{"compound": "the gas-phase dissociative ionization e⁻ + MnBr(CO)5 → Mn(CO)5⁺ + Br + 2 e⁻", "method": "PBE0-D3(BJ)//ωB97X-D3(BJ)", "remark": "not checked against measurements", "0 K thermochemical threshold energy [eV]": 10.25}
{"compound": "Ag single atom on pristine GaSe monolayer, free-standing", "system": "where it lands, in a periodic sheet of 64 atoms", "method": "r²SCAN+rVV10", "highest occupied eigenvalue aligned to the electrostatic vacuum potential on the atom's side [eV]": -4.23, "LUMO energy relative to the vacuum level on the atom's side [eV]": -3.78}
{"compound": "isolated neutral Ir–Ir diatomic system", "system": "lowest electronic state found, head-on collision, by centre-of-mass energy", "method": "scalar-relativistic Hartree-Fock", "remark": "not checked against measurements", "turning-point distance for a collision energy of 1000 eV [angstrom]": 0.775, "turning-point distance for a collision energy of 3000 eV [angstrom]": 0.587}
{"compound": "OCH₃-terminated α-cristobalite SiO₂(101) (4.9 OCH₃/nm²)", "system": "band of the Si-O stretch of O bonded to C and Si (mixed with the motion of the slab's own bonds; O-C stretch of CH3 bonded to O; 8 modes per cell), 1.6 nm² cell", "method": "rev-vdW-DF2", "remark": "not checked against measurements; less sure, as it couples to atoms that were held", "IR intensity per cell with the field normal to the surface [km/mol]": 170}
{"compound": "diffusion of the Al self-interstitial in bulk θ-CuAl2", "method": "rev-vdW-DF2", "remark": "the same calculation in r2SCAN missed its lab check; the defect's lowest form includes an antisite, and might come apart", "barrier to migration [eV]": 0.77}
{"compound": "adsorbate-free W(100)", "system": "one impact of a neutral 25 eV He atom, incident along the normal, on a line that passes 1.87 Å from W at the top and 0.60 Å from W 1.5 Å below the top, slab at 0 K", "method": "r²SCAN molecular dynamics", "remark": "one trajectory, not a mean", "residual kinetic energy of the retained atoms when the run ends at 96 fs [eV]": 0.88, "change in potential energy ΔU at the end of the trajectory, t = 96 fs [eV]": 1.03, "cumulative energy removed by heat-bath damping at the end of the run (t = 96 fs) [eV]": 0.07}
{"compound": "molybdenum disilicide (MoSi₂)", "space_group": "I4/mmm, #139", "system": "C11b structure, in tension along [110], other stresses relaxed", "method": "r2SCAN", "remark": "past the first instability in r2SCAN", "lateral strain normal to both the tensile axis and [001] at 27.5% elongation [%]": -2.6}
{"compound": "amorphous Ga-Zn oxide (Ga:Zn = 1:5)", "system": "O atom (neighbours Ga at 1.87 Å (which has 3 O), Zn at 2.04 Å (4 O), Zn at 2.04 Å (4 O), Zn at 2.14 Å (4 O); 3.43 Å from the defect) at an O vacancy (charge +1; the missing O was bonded to 1 Ga and 3 Zn; nearest metals Ga at 1.7 Å, Zn at 1.8 Å, Zn at 2.8 Å, Zn at 2.8 Å and Zn at 3.1 Å)", "method": "LAK on r²SCAN geometries", "remark": "not checked against measurements; a learned potential made the glass; this form is never the stable one in HSE06", "A_iso(¹⁷O) [MHz]": -38.1, "principal ¹⁷O HFCC (smallest in magnitude) [MHz]": -28.1, "oxygen-17 principal hyperfine parameter A of intermediate magnitude [MHz]": -28.4, "principal value of A(¹⁷O) with the largest magnitude [MHz]": -57.9}
{"compound": "monoclinic (P21/c) HfO2 with Se on 6.25% of the anion sites", "system": "stress-free, Hf32O60Se4 cell", "method": "HSE06 on r²SCAN+rVV10 geometries", "remark": "not checked against measurements", "energy referenced to the polar Pca21 structure [meV per formula unit]": -78.0}
{"compound": "non-crystalline In–Ga–Zn oxide with [In]:[Ga]:[Zn] = 1:2:1", "system": "O atom (neighbours Ga at 1.87 Å (which has 4 O), In at 2.11 Å (5 O), In at 2.22 Å (6 O), In at 2.58 Å (4 O); 2.07 Å from the defect) at an O vacancy (charge 0; the missing O was bonded to 3 In and 1 Ga; nearest metals In at 1.3 Å, Ga at 2.0 Å, In at 2.4 Å, In at 2.5 Å and Zn at 3.1 Å)", "method": "LAK with a full core hole on r²SCAN geometries", "remark": "such values missed their lab check; a learned potential made the glass", "chemical shift of the O K absorption edge onset vs. the same atom with the defect absent [eV]": -0.08, "ΔE_centroid (O K-edge XAS, relative to the same atom without the defect) [eV]": 0.13}
{"compound": "reaction 5 Al3Sc(s) + Al(CH3CH(CH2)CH3)3(g) → 4 Al4C3(s) + 5 ScH2(s) + 17/2 H2(g)", "method": "rev-vdW-DF2", "remark": "this method missed its lab check, putting depositions too far uphill", "ΔE_elec of reaction [eV]": -2.20, "ΔG at 200 °C with each gas at 1 bar [eV]": -8.11, "ΔG at 300 °C with each gas at 1 bar [eV]": -8.73, "ΔG at 400 °C with each gas at 1 bar [eV]": -9.39}
{"compound": "Er-substituted GaN in the rocksalt structure (Er cation-site fraction 33.3%)", "system": "stress-free, one quasi-random Ga32Er16N48 cell", "method": "r²SCAN+rVV10", "average effective coordination number of Ga": 4.4, "average bond length of Ga [angstrom]": 2.059, "average effective coordination number of Er": 5.6, "average bond length of Er [angstrom]": 2.336, "average effective coordination number of N": 4.4, "average bond length of N [angstrom]": 2.126}
{"compound": "gas-phase dissociative ionization e⁻ + Mg(NHMe)2 → Mg(NHMe) + NHMe⁺ (rearranged) + 2 e⁻", "method": "r²SCAN-D4//ωB97X-D3(BJ)", "remark": "not checked against measurements", "0 K thermochemical threshold energy [eV]": 9.06}
{"compound": "β-phase Si₃N₄(0001) with mixed surface termination, 6.0 NH₂ plus 6.0 NH per nm²", "system": "etch step (*N)SiF3 + PF5(g) → *N(PF4) + SiF4(g) (PF5 breaking the last Si-N back bond; once the site has reacted with 2 HF; the site also has a dative bond), 1.50 nm² cell", "method": "r²SCAN+rVV10", "remark": "other bonds change too; the reference surface relaxed to a lower form", "d(N–P) of the new bond in the product [angstrom]": 1.63}
{"compound": "reaction MoCl₃Br₂(g) + e⁻ → MoCl₂Br₂⁺(g) + Cl(g) + 2e⁻", "method": "PBE0-D3(BJ)//ωB97X-D3(BJ)", "remark": "not checked against measurements", "0 K thermochemical threshold energy [eV]": 10.44}
{"compound": "substitutional Co on the Mo site in freestanding 2H-MoS₂ monolayer", "method": "HSE06", "remark": "a hybrid suits the metal reservoir poorly; not checked against measurements", "E^f[D^0] with hcp Co and bcc Mo as reservoirs [eV]": 4.47}
{"compound": "oxygen vacancy (V_O) close to the interface between amorphous SiO₂ and amorphous InGaZnO₄ (model 2)", "system": "6.4 Å into the amorphous InGaZnO4 from interface 2, total charge 0, reaction: the O vacancy + H2 → 2 H on its cations", "method": "HSE06", "remark": "one path at one site in one model; an end point may not be fully relaxed; more than one step, with one saddle converged; not checked against measurements", "reverse barrier [eV]": 1.07}
{"compound": "N vacancy in a TiN(111)/amorphous HfO₂/TiN(111) stack with 5.2 more O per nm²", "system": "3.6 Å inside the electrode from interface 1, at a site bonded to 6 Ti, 8.6×10¹³ per cm²", "method": "r2SCAN", "remark": "one site in one model; the oxide holds a little charge at the Fermi level; only its sign was checked against measurements", "shift in electron barrier height (positive if the EWF increases) [eV]": -0.01}
{"compound": "lanthanum–lutetium neutral-atom pair in isolation", "system": "lowest electronic state found, relative to the separate atoms", "method": "scalar-relativistic ωB97M-V", "remark": "not checked against measurements", "interatomic potential energy U(r) at r = 1.5 Å [eV]": 36.10, "interatomic potential energy U(r) at r = 1.6 Å [eV]": 24.06, "interatomic potential energy U(r) at r = 1.8 Å [eV]": 10.41, "interatomic potential energy U(r) at r = 2 Å [eV]": 3.553, "interatomic potential energy U(r) at r = 2.2 Å [eV]": 0.517, "interatomic potential energy U(r) at r = 2.4 Å [eV]": -0.708}
{"compound": "RuCl₂(CO)₂* → RuCl₂(CO)* + CO* on Al-terminated RuAl(100)", "method": "harmonic transition-state theory on r²SCAN+rVV10//rev-vdW-DF2", "remark": "the same calculation in rev-vdW-DF2 missed its lab check on barriers", "log10 k_fwd (s⁻¹) at 200 °C": -2.3, "log10 k_fwd (s⁻¹) at 300 °C": 0.6, "log10 k_fwd (s⁻¹) at 400 °C": 2.7, "log10 of the reverse rate constant in s⁻¹ at 300 °C, per site at unit coverages": 7.9}
{"compound": "titanium mononitride (TiN)", "space_group": "Fm-3m, #225", "system": "substitutional cobalt on the titanium site (CoTi)", "method": "r2SCAN", "remark": "not checked against measurements", "Co impurity formation energy, referenced to bulk Co and bulk Ti [eV]": 3.74}
{"compound": "4H-SiC(11-20) with an overlayer of SiO₂", "system": "O atom (bonded to 2 Si at 1.61 Å with an angle of 126°; 5.4 Å into the amorphous SiO2 from the interface) in a stack", "method": "PBEsol ΔSCF on HSE06 geometries", "remark": "atoms' shifts narrowly missed their lab check; one small model of the interface", "ΔE_B(O 1s) referenced to the average line position inside the a-SiO₂ layer [eV]": 0.00, "ΔE_B(O 1s, initial state) relative to the amorphous SiO₂ interior mean [eV]": -0.02, "final-state part of the O 1s CLS (vs. a-SiO₂ interior mean) [eV]": 0.02}
{"compound": "O interstitial in amorphous In-Ga-Zn-O (In:Ga:Zn = 2:1:3)", "system": "charge -2, as an oxide ion, with O bonded to Ga at 1.93 Å, Zn at 2.01 Å, Ga at 2.09 Å, In at 2.20 Å", "method": "r2SCAN", "remark": "a learned potential made the glass", "highest harmonic wavenumber of the defect with the host atoms frozen [cm-1]": 548, "Bader charge on that O atom [e]": -1.32}
{"compound": "silicon (Si)", "space_group": "Fd-3m, #227", "system": "ordered substitutional alloy with Se occupying 1/16 of the Si sites, neutral Si15Se cell of symmetry F-43m, in shear on (111) along [11-2], other stresses relaxed", "method": "r2SCAN", "Cauchy shear stress at 1.4% shear strain [GPa]": 0.50, "Cauchy shear stress at 3.5% shear strain [GPa]": 1.17, "Cauchy shear stress at 7% shear strain [GPa]": 2.04, "Cauchy shear stress at 10.5% shear strain [GPa]": 2.83, "Cauchy shear stress at 14% shear strain [GPa]": 3.69, "Cauchy shear stress at 17.5% shear strain [GPa]": 4.48}